Computed values

Compound & Symmetry & System & Method & Calculated smallest direct gap [eV] & experimental value \\
\hline
ZnSe & P3m1 & - & HSE & 2.357 & ZnSe (F-43m): band gap = 2.6 eV (0 K) \\
Ag$_{2}$O$_{3}$ & Fdd2 & - & HSE & 2.124 & - \\
half-Heusler TiCoSb & - & biaxially strained by +2.4% in the (001) plane, cell otherwise fixed & GGA-PBEsol & 1.649 & - \\
TaIrSi & F$\bar{4}$3m & -1.5% [111] uniaxial strain & DSH & 1.855 & - \\
TiGe$_{2}$O$_{6}$ & P$\bar{3}$1m & - & DFT-LDA & 2.521 & - \\
GaN & P4$_{2}$/mnm & at 12 GPa & WC & 2.178 & GaN (wurtzite, P63mc) at ambient pressure: band gap = 3.4 eV (at Γ) \\
ordered InP$_{0.75}$As$_{0.25}$ & Amm2 & - & PBE0 & 1.722 & - \\
wurtzite AlSb & - & -2.25% equibiaxial strain in (0001) & DD-PBE0 & 1.738 & unstrained AlSb (zincblende, F-43m): smallest direct gap = 2.22 eV \\
GeSiC2 & P-4m2 & -1.2% biaxial strain in the (001) plane & PBE0 & 3.550 & - \\
Al3AsSb2 & Imm2 & - & HSE & 1.790 & - \\
GaAl$_{5}$Sb$_{6}$ & Pmm2 & - & HSE & 1.734 & - \\
Y$_{2}$CBr$_{2}$ & R$\bar{3}$m & +1.2% shear deformation between [11$\bar{2}$0] and [0001] & DD-RSH-CAM & 1.937 & - \\